DFT results

[ωB97M-V//ωB97X-D3(BJ)] gaseous AlCpH2, name: (cyclopentadienyl)dihydridoaluminium (remark: the ion is at best metastable): Al(3p) character of the attached electron's orbital in the anion's rearranged structure = 67 %, Al(3s) character of the attached electron's orbital in the anion's rearranged structure = 13 %, C(2p) character of the attached electron's orbital in the anion's rearranged structure = 9 %, H(1s) character of the attached electron's orbital in the anion's rearranged structure = 6 %, RMS radius of the excess-electron orbital in the rearranged anion = 2.3 Å
[transition-state theory on rev-vdW-DF2//r²SCAN+rVV10] amorphous SiO2 with 4.1 OH/nm², reaction O-H* + Ru(acac)2(CO)2 → O-Ru(acac)(CO)2* + Hacac (Ru(acac)2(CO)2 = bis(acetylacetonato)dicarbonylruthenium) at a full inhibitor layer of (dimethylamino)trimethylsilane (bound by SiMe3(NMe2) + H* → SiC3H9* + C2H7N; 2.8 per nm²), less one molecule per cell,, A = 1.45 nm², P = 10 Pa (remark: not checked against measurements; crowded by its periodic images; from a constrained structure, not a true saddle; one patch of a glass that a learned potential made; the slab has a lower form; the top may be a constrained point on the way into the layer; with estimated vibrations): Ea(from adsorbed state, 250 °C) in the Arrhenius rate law = 1.60 eV, log10 of the rate constant from the adsorbed state in s⁻¹ at 250 °C = -4.4
[HSE06 on r²SCAN geometries] amorphous indium gallium zinc oxide with an atomic ratio of In:Ga:Zn = 2:2:1, O atom (bonded to 1 In and 2 Ga at 1.85 to 2.09 Å), melt-quench model no. 5, without defects (remark: such values missed their lab check; a learned potential made the glass): ¹⁷O quadrupole coupling constant (C_Q) = 5.92 MHz
[rev-vdW-DF2] bare W(110), ordered monolayer of the thiol C8H18S (R-SH → RS* + ½ H2, R = octyl) (remark: not checked against measurements; a small difference, which magnifies errors): reaction energy per additional molecule as coverage goes from 3.54 to 4.04 nm⁻² (negative if favourable) = -3.1 eV, reaction energy per additional molecule as coverage goes from 4.04 to 4.72 nm⁻² (negative if favourable) = -2.8 eV
[GGA-PBEsol] hafnon (HfSiO4), Cu at an interstitial site, lowest-energy state along the hop path (remark: the supercell may bias an open shell's anisotropy; not checked against measurements): P_min (q = +2, EF at VBM), lowest principal value of the elastic dipole tensor Pij (P > 0 for expansion) = 6.8 eV, intermediate principal value of the force dipole tensor (elastic dipole, positive for dilation of the crystal) in the +2 charge state, EF at the valence band top = 10.7 eV, largest elastic dipole eigenvalue at charge +2, Fermi energy at the valence-band maximum (positive if the lattice expands) = 14.4 eV
[r²SCAN+rVV10] polar orthorhombic (Pca21) HfO2 with Ca on 3.12% of the cation sites and compensating vacancies on 1.56% of the O sites, film orientation (001), +1% biaxial strain, Hf31CaO63 simulation cell, one quasi-random structure: effective CN of Ca = 6.0, mean bond length at Ca sites = 2.304 Å, effective CN of Hf = 6.6, mean bond length at Hf sites = 2.135 Å, effective CN of O = 3.4, mean bond length at O sites = 2.137 Å
[ωB97X-D3(BJ)] gaseous AlBr3(thf)⁺, doublet, cation of: tribromo(tetrahydrofuran)aluminium: ZPE = 3.378 eV
[transition-state theory on rev-vdW-DF2//r²SCAN+rVV10] amorphous Si3N4, surface groups: 4.3 NH2/nm² + 4.3 NH/nm², reaction [C6H5O]* + MoO2Cl2 → Cl* + [C6H5O]MoO2Cl at a full inhibitor layer of phenol (bound by phenol → C6H5O* + H*; 1.7 per nm²), A = 1.16 nm², P = 10 Pa (remark: not checked against measurements; its edge-sharing tetrahedra may be unusually reactive; one patch of a glass that a learned potential made; the slab has a lower form; with estimated vibrations): log10 of the net turnover frequency in s⁻¹ at 250 °C, neglecting competing reactions = -7.6, log10 of the net turnover frequency in s⁻¹ at 400 °C, neglecting competing reactions = -6.0, log10 of the net turnover frequency in s⁻¹ at 550 °C, neglecting competing reactions = -4.9
[r²SCAN] a-GaZnO (Ga:Zn = 1:2), Ga atom (bonded to 4 O; 2.80 Å from the defect) at interstitial H (charge +1; as a hydroxyl; nearest metals Ga at 2.4 Å, Zn at 2.5 Å, Zn at 2.6 Å, Ga at 2.8 Å and Zn at 3.1 Å) (remark: such values missed their lab check; a learned potential made the glass): C_Q(⁷¹Ga) = -8.9 MHz, electric field gradient asymmetry parameter = 0.27
[r²SCAN+rVV10//rev-vdW-DF2] the reaction CH2C(C)C(CH3)CO* → CHC(C)C(CH3)CO* + H* on Ru(10-15) (remark: not checked against measurements): reaction energy for separately adsorbed reactants and products = 0.26 eV
[PBE0-D3(BJ)] gas-phase reaction GaCl2(NC4H8) → GaCl2 + NC4H8, NC4H8: pyrrolidino (remark: not checked against measurements): bond-breaking enthalpy at 298 K = 285.6 kJ mol⁻¹, ΔS_rxn at 298 K and 1 bar = 182 J/(mol K)
[GGA-PBEsol] tetragonal AuTl2 (I4/mcm), structure optimized with r2SCAN: a-axis ρ₀λ figure of merit in the constant-mean-free-path approximation = 15.4 ×10⁻¹⁶ Ω m², ρλ along the c axis at constant λ = 20.6 ×10⁻¹⁶ Ω m², ratio λ/⟨σ⟩ of mean free path to direction-averaged conductivity (constant λ) = 16.8 ×10⁻¹⁶ Ω m²